Simulation summary

## TiRhCu (space group I4mm)
r²SCAN+rVV10 results
density of states within about 0.2 eV of the Fermi energy: 0.400 states/eV per atom
Fermi velocity averaged over the Fermi surface: 3.087 10⁵ m/s

## intermetallic Mg4IrPdIn2 (space group P-6m2)
HSE12s results
density of states within about 0.2 eV of the Fermi energy: 0.438 states/eV per atom

## MoSi2-type Ti2Pd (space group I4/mmm), -2.25% uniaxial strain along [100]
rev-vdW-DF2 results
density of states within about 0.2 eV of the Fermi energy: 0.688 states/eV per atom
Fermi velocity averaged over the Fermi surface: 3.831 10⁵ m/s
ΔE vs. the undeformed cell: 4.121 meV/atom
uniaxial stress (tension positive): -3.228 GPa

## Zr2GeC (space group R-3m)
LAK results
density of states within about 0.2 eV of the Fermi energy: 0.406 states/eV per atom
Fermi velocity averaged over the Fermi surface: 5.556 10⁵ m/s

## Mn5Si (space group R32)
WC results
density of states within about 0.2 eV of the Fermi energy: 1.418 states/eV per atom
spin polarisation in the vicinity of the Fermi level: 18.30 %
highest spin magnetic moment among all atomic sites: 0.462 μB

## intermetallic VCu (space group Pm-3m)
MS1 results
density of states within about 0.2 eV of the Fermi energy: 0.686 states/eV per atom
Fermi velocity averaged over the Fermi surface: 2.258 10⁵ m/s

## Cs2HgI (space group Cmcm), on the lattice of Cs2HgBr
PBEsol results
density of states within about 0.2 eV of the Fermi energy: 0.421 states/eV per atom

## intermetallic Y4Sc (space group I4/m), lattice fixed to that of La4Sc
PBEsol results
density of states within about 0.2 eV of the Fermi energy: 1.745 states/eV per atom
direction-averaged Drude plasma frequency: 3.275 eV
bare in-plane plasma frequency ωp,ab: 3.073 eV
c-axis Drude plasma frequency: 3.645 eV
direction-averaged ρλ: 13.02 10⁻¹⁶ Ω m²
basal-plane ρλ: 14.61 10⁻¹⁶ Ω m²

## Y3PdAg2 (space group P-3m1)
HSE12s results
density of states within about 0.2 eV of the Fermi energy: 0.548 states/eV per atom

## V2Au (space group C2/m), -2.4% uniaxial strain along [001]
PBEsol results
density of states within about 0.2 eV of the Fermi energy: 1.000 states/eV per atom
ΔE vs. the undeformed cell: 2.605 meV/atom
uniaxial stress (tension positive): -2.372 GPa

## SrMgZrPt2 (space group I-4m2), on the lattice of SrMgTiPt2
r²SCAN+SOC results
density of states within about 0.2 eV of the Fermi energy: 0.681 states/eV per atom

## intermetallic Zr4RhGa (space group I422)
r²SCAN+SOC results
density of states within about 0.2 eV of the Fermi energy: 0.792 states/eV per atom